Simulation summary

Within HSE06, C2H6TeI2 (C2/c) is found to have a theoretical direct gap Eg^dir of 2.25 eV, a theoretical band gap with SOC of 2.09 eV and a theoretical smallest direct gap including spin–orbit coupling (SOC) of 2.11 eV.
Li2CaNb2O7 (Imm2) was studied in r2SCAN, where its theoretical direct gap Eg^dir equals 3.40 eV.